DFT results

GGA-PBEsol run on rhombohedral CuCo in R-3m, at p = 10 GPa finished: atomic volume = 10 Å^3/atom
PET-OMat-S (machine-learned potential) run on orthorhombic Ni8CoFe3 in Cmmm, +1% (001) biaxial strain finished: atomic volume = 11 Å^3/atom